Computed values

A pair made of Be at a substitutional site and S at a substitutional site in cubic diamond (carbon) (charge -1, spin 1/2, about Cs symmetry, nucleus: Be with 3 C at 1.61 Å and 1 S at 1.76 Å, part of the defect, 1.76 Å from the atom with the most spin) was studied in DFT-HSE06, where its ⁹Be Fermi contact parameter equals 1.48 MHz, its ⁹Be dipolar HFC constant A_dip (A∥ = A_iso + 2A_dip) equals -0.36 MHz, its e²qQ/h (⁹Be) equals 1.76 MHz, its η_Q equals 0.03, its Voronoi atomic spin population ρ equals 0.005 electrons and its PAW-sphere s spin population of the atom equals -0.001 electrons.